First-principles data

1. perovskite LaRhO3(001)/cubic Cu3TaSe4(110) junction: r²SCAN+rVV10 work of separation 1.39 J/m², shortest distance across 1.89 Å, interface dipole -0.45 eV